TaNbCN (P63mc) by WC → density of electronic states g(E) within roughly 0.2 eV on either side of the Fermi level 0.306 states/eV per atom
iridium germanide IrGe2 (Fm-3m) by PBEsol → density of electronic states g(E) within roughly 0.2 eV on either side of the Fermi level 0.407 states/eV per atom, average Fermi velocity 7.232 10⁵ m/s, shear modulus (VRH average) 25.62 GPa, Young's modulus E in the Hill approximation 72.90 GPa, elastic stiffness c11 186.8 GPa, elastic stiffness c12 142.3 GPa
strontium tin lead silicide Sr2SnPbSi (Pm) by LDA (VWN) → density of electronic states g(E) within roughly 0.2 eV on either side of the Fermi level 0.420 states/eV per atom
AgTeF6 (Fm-3m) by PBEsol → density of electronic states g(E) within roughly 0.2 eV on either side of the Fermi level 0.161 states/eV per atom, shear modulus (VRH average) 11.64 GPa, Young's modulus E in the Hill approximation 32.20 GPa, elastic stiffness c11 92.14 GPa, elastic stiffness c12 22.65 GPa, elastic stiffness c44 4.39 GPa